PET-OMat-S (machine-learned potential) predicts that Ti5In3 in Cmmm has a K0 of 93 GPa.
PBEsol gives BiSeO in I4/mmm a K0 of 78 GPa.
PET-OMAD-S (machine-learned potential) predicts that CsInS2 in R-3m has a K0 of 46 GPa.
PET-MAD-S 1.6 (machine-learned potential) predicts that Ba8Cu3Au in C2/m has a K0 of 18 GPa.